Calculated properties

We ran LDA+U on a 2D sheet of AsCuO2 in P-1 (3 monolayers) and found that its electron effective mass is 0.89 m0.

We ran DFT-HSE06 on neutral antisite Ni on the Al sublattice in AlNiRu2Ti2 in P3m1 (36-atom cell, μ_i = μ_i(pure element)) (remark: doubtful: it includes the strain energy of another functional's geometry) and found that its formation energy is 1.4 eV.